Calculated properties

amorphous phase of In-Ga-Zn-O with 1:4:1 cation stoichiometry, In atom (with a share of the trapped electrons; neighbours O at 2.22, 2.31, 2.32 and 2.45 Å; nearest metal In at 2.84 Å; 3.53 Å from the defect) at interstitial H (charge -1; as a hydroxyl; nearest metals Zn at 2.7 Å, In at 2.7 Å, In at 3.1 Å, Zn at 3.2 Å and Ga at 3.3 Å); r2SCAN ΔSCF (remark: not checked against measurements; a learned potential made the glass; metals trap two of the electrons, and in HSE06 such forms are almost never as stable as charge +1; without the cell's charged background, about 0.2 eV higher per unit of positive charge); core-level In 3d binding-energy shift (relative to its element's mean in the defect-free film) -0.10 eV